Calculated properties

[r²SCAN+rVV10] Tl4PdI6 in P4/mnc: magnetization M = 0.00 Bohr magnetons per atom
[r²SCAN+rVV10] ordered LiInTe0.5S1.5 in #5: magnetization M = 0.00 Bohr magnetons per atom